| Compound | System | Functional | Remark | Result |
|---|---|---|---|---|
| amorphous SiO2 with 4.1 F per nm² | etch step (*O)SiF3 + HF(g) + HF(g) → *OH + HF(g) + SiF4(g) (HF breaking the last Si-O back bond, with a second HF as the proton's relay; once the site has reacted with 1 HF), at the Si that starts bonded to F at 1.56, F at 1.57, F at 1.57 and O at 1.61 Å, whose 1.61 Å bond breaks, 1.45 nm² cell | r²SCAN+rVV10 | one patch of a glass that a learned potential made; one site of one small amorphous model; the surface is metastable, as it has a lower form; charges from the smooth valence density | Bader charge of the reacting O atom at the transition state -1.56 e; Bader charge of the reacting Si atom at the transition state 3.30 e |
| amorphous Al2O3 with 7.2 OH per nm² | reaction O-H* + Mo(MeCp)(CO)2(NO) → O-Mo(CO)2(NO)* + MeCpH (Mo(MeCp)(CO)2(NO) = dicarbonyl(methylcyclopentadienyl)(nitrosyl)molybdenum) at a full inhibitor layer of acetic acid (bound by AcOH + OH* → C2H3O2* + H2O; 5.4 per nm²), less one molecule per cell,, 1.11 nm² cell | r²SCAN+rVV10 | an unconfirmed saddle; one patch of a glass that a learned potential made; the reference layer relaxed to a lower form; the slab has a lower form | Bader charge of the reacting O atom at the transition state -1.44 e; Bader charge of the reacting H atom at the transition state 0.41 e; Bader charge of the reacting Mo atom at the transition state 1.77 e; Bader charge of the reacting C atom at the transition state -0.21 e |
| amorphous InGaZnO4 with 6.9 OH/nm² | reaction O-H* + O-Ta(NMe2)4* → (O)2Ta(NMe2)3* + HNMe2 (later ligand exchange; following O-H* + Ta(NMe2)5 → O-Ta(NMe2)4* + HNMe2; the grafted Ta is bonded to two O of the surface), 1.16 nm² cell | r²SCAN+rVV10 | one patch of a glass that a learned potential made | Bader charge of the reacting O atom at the transition state -1.26 e; Bader charge of the reacting Ga atom at the transition state 1.90 e; Bader charge of the reacting H atom at the transition state 0.58 e; Bader charge of the reacting Ta atom at the transition state 2.78 e; Bader charge of the reacting N atom at the transition state -1.21 e |
| amorphous HfO2 with 6.7 OH per nm² | reaction Hf(NMe2)4 → HfC8H24N4(H)* (in which the surface's O-H bond parts, with what it took from the surface in brackets; Hf(NMe2)4 = tetrakis(dimethylamido)hafnium) at a full inhibitor layer of 3-hexyne (bound by hexyne + H* → C6H11*; 2.5 per nm²), less one molecule per cell,, 1.19 nm² cell | r²SCAN+rVV10 | an unconfirmed saddle; one patch of a glass that a learned potential made | Bader charge of the reacting O atom at the transition state -1.34 e; Bader charge of the reacting H atom at the transition state 0.56 e; Bader charge of the reacting N atom at the transition state -1.25 e |